First-principles data

When Sn(OH)Br (space group Pbam) is calculated with r2SCAN+rVV10, the formation energy per atom is -1.08 eV atom⁻¹. When Mn11As4Te5 (space group Cmme) is calculated with r2SCAN linear response (remark: probably too high), the spin-wave velocity (linear response) is 38.8 km/s. When a (111)-oriented surface of cubic Na2VCoH6 (sodium vanadium cobalt hydride) (space group Fm-3m, cubic) is calculated with r2SCAN+rVV10, the E_surf is 0.84 J m-2. When Bi2O3 (space group Cm) is calculated with r2SCAN+rVV10, the magnetization M is 0.00 Bohr magnetons per atom. We ran r2SCAN+rVV10 on monoclinic HfO(CO3) (space group P21/c, monoclinic) (nonmagnetic calculation) and found that its volume per atom is 11.3 A^3/atom. When cubic ReTeS (space group F-43m, cubic) is calculated with r2SCAN+rVV10, the density is 8.97 g/cm3, the E_compound − E_competing phases is -26 meV per atom and the atomization energy per atom is 4.89 eV atom⁻¹. We ran r2SCAN on a (101)-oriented surface of tetragonal Zr-Nb-Fe compound ZrNb3Fe8 (space group P-4m2, tetragonal) and found that its E_surf is 2.60 J m-2. We ran r2SCAN on tetragonal Fe-Os-Al compound Fe2OsAl (space group P4/nmm, tetragonal) and found that its rigidity modulus is 97 GPa and its modulus of elasticity is 249 GPa. We ran r2SCAN on Ag5Al (space group Cmmm) (no spin) and found that its density is 9.29 g/cm3, its atomization energy per atom is 3.01 eV atom⁻¹ and its density of states at the Fermi level is 0.277 per eV per atom. When cubic InAs (space group F-43m, cubic) is calculated with r2SCAN, the magnetization M is 0.00 Bohr magnetons per atom. When monoclinic HfV2O5 (hafnium vanadium oxide) (space group P21/c, monoclinic) is calculated with r2SCAN+U, the density is 7.00 g/cm3 and the E_compound − E_competing phases is 48 meV per atom. When tetragonal V4C (vanadium carbide) (space group I41/amd, tetragonal) is calculated with r2SCAN, the density is 6.08 g/cm3, the E_compound − E_competing phases is 95 meV per atom, the atomization energy per atom is 5.51 eV atom⁻¹ and the density of states at the Fermi level is 0.51 per eV per atom. We ran PBEsol+DMFT at 600 K on rhombohedral RuO3 (ruthenium oxide) (space group R-3c, rhombohedral) (double counting: following, bands: pbesol, kelvin: 600) and found that its magnetic-ion character at the poorer band edge in DMFT, set to 0 if gapless or if a wide band determines the gap is 0.00 %. When tetragonal RbInO2 (rubidium indium oxide) (space group I-42d, tetragonal) is calculated with r2SCAN+rVV10, the magnetization M is 0.00 Bohr magnetons per atom. We ran r2SCAN on TiRuO4 (space group P21/c) and found that its maximum local moment m_max is 0.91 μ_B, its magnetisation μ_0M is 0.00 T and its abs(P(E_F)) is 0.00 %. We ran r2SCAN on ringwoodite (Mg2SiO4) and found that its rigidity modulus is 129 GPa and its modulus of elasticity is 316 GPa. Experimentally, Mg2SiO4 (Fd-3m) has a shear modulus of 119 GPa (ringwoodite). Experimentally, Mg2SiO4 (orthorhombic, Pnma) has a Young's modulus of 201 GPa (polycrystal, 293 K, isotropic average from single-crystal data). When monoclinic CuMgNi2O4 (copper magnesium nickel oxide) (space group C2/m, monoclinic) is calculated with a test of r2SCAN+U's magnetic order (no splitting calculated) (remark: not an altermagnet), the HSE06 mean altermagnetic band splitting is 0.000 eV. We ran r2SCAN on tetragonal Ir-Ga-Al compound Ir4GaAl2 (space group I4/mmm, tetragonal) and found that its density is 15.44 g/cm3, its E_compound − E_competing phases is 81 meV per atom, its atomization energy per atom is 6.14 eV atom⁻¹ and its density of states at the Fermi level is 0.32 per eV per atom. We ran r2SCAN+rVV10 on orthorhombic LiTl2CuSiTe4 (space group Ima2, orthorhombic) (nonmagnetic calculation) and found that its density is 6.40 g/cm3 and its atomization energy per atom is 3.14 eV atom⁻¹. We ran r2SCAN on ScZn2Ga (space group Pnma) and found that its magnetization M is 0.00 Bohr magnetons per atom. We ran r2SCAN+U on Ba2BiCoO5 (space group P1) and found that its formation energy per atom is -2.06 eV atom⁻¹. When triclinic ZnB4Sb3 (space group P1, triclinic) is calculated with r2SCAN+rVV10, the formation energy per atom is 0.05 eV atom⁻¹. We ran r2SCAN+rVV10 on MgPtTe (space group F-43m) and found that its bulk modulus B is 102 GPa. When monoclinic Co3Pd9Te8 (cobalt palladium telluride) (space group C2, monoclinic) is calculated with r2SCAN, the volume per atom is 21.0 A^3/atom.